Calculated properties

Task: estimate the HISS result for the chlorine-decorated oxygen vacancy close to the a-Al2O3/bixbyite-In2O3(001) interface (0.1 Å into the amorphous Al2O3 from interface 1) (remark: one site in one model; shallow levels aren't counted).
Answer: stable charge state across the band gap of bixbyite In2O3 1 e